DFT results

HSE06 on r2SCAN geometries predicts that an H atom (neighbours Ga at 1.70 Å (which has 3 O), Ga at 1.78 Å (3 O); nearest O at 2.74 and 2.77 Å) at an O vacancy holding one H (charge +1; as H on metal; the missing O was bonded to 2 Ga and 2 Zn; nearest metals Ga at 1.8 Å, Ga at 1.9 Å, Zn at 2.6 Å, Zn at 3.3 Å and Zn at 3.6 Å) in amorphous InGaZnO4 of low density (5.24 g/cm³) (remark: such values missed their lab check, which had only other elements; a learned potential made the glass) has a quadrupole coupling C_Q of ²H of 0.077 MHz and a field-gradient asymmetry η of 0.16.
HSE06 on r2SCAN geometries gives an H atom (of a hydroxyl; nearest O at 0.979 and 2.06 Å; its O has Zn at 2.03 Å (which has 4 O), Zn at 2.05 Å (5 O), In at 2.26 Å (5 O)) at interstitial H (charge +1; as a hydroxyl; nearest metals Zn at 2.3 Å, Zn at 2.4 Å, Zn at 2.4 Å, In at 2.5 Å and Ga at 3.0 Å) in amorphous In-Ga-Zn oxide (In:Ga:Zn = 4:2:3) (remark: such values missed their lab check, which had only other elements; a learned potential made the glass) a quadrupole coupling C_Q of ²H of 0.254 MHz and a field-gradient asymmetry η of 0.02.
LAK on r2SCAN geometries predicts that an H atom (neighbours Ga at 1.53 Å (which has 3 O); nearest O at 2.14 and 2.80 Å) at an O vacancy holding one H (charge -1; as H on metal; the missing O was bonded to 1 Ga and 2 Zn; nearest metals Zn at 1.6 Å, Ga at 1.6 Å, Zn at 2.2 Å, Zn at 2.6 Å and In at 3.3 Å) in amorphous In-Ga-Zn oxide (In:Ga:Zn = 2:1:1) (remark: such values missed their lab check, which had only other elements; a learned potential made the glass; the structure isn't a minimum in HSE06; it may ionize in a larger cell; metals trap two of the electrons, and in HSE06 such forms are almost never as stable as charge +1) has a quadrupole coupling C_Q of ²H of 0.083 MHz and a field-gradient asymmetry η of 0.11.